Formula  Space group  Theory  Remark  Result
orthorhombic NiGe(011) slab  Pnma  PET-MAD, on structures that it relaxed and DFT didn't  on (011), S next to Ni, H to Ge  energy barrier for H2S(ads) dissociation from a machine learning force field (MLFF), with structures optimised by the same model 0.28 eV; transition-state energy for H2S dissociation (MLIP energies and geometries) -0.24 eV
chalcopyrite CuGaTe2(110) slab  -  PET-MAD, on structures that it relaxed and DFT didn't  on (110), S next to Ga, H to Te  energy barrier for H2S(ads) dissociation from a machine learning force field (MLFF), with structures optimised by the same model 0.40 eV; transition-state energy for H2S dissociation (MLIP energies and geometries) -0.30 eV; MLIP energy of adjacent coadsorbed H2S fragments (MLIP-relaxed structures) -0.55 eV
Sc2Pt3Si5(010) slab  Cmc21  PET-MAD, on structures that it relaxed and DFT didn't  on (010), S next to Sc, H to Sc and Si  energy barrier for H2S(ads) dissociation from a machine learning force field (MLFF), with structures optimised by the same model 0.33 eV; transition-state energy for H2S dissociation (MLIP energies and geometries) -0.24 eV; MLIP energy of adjacent coadsorbed H2S fragments (MLIP-relaxed structures) -0.68 eV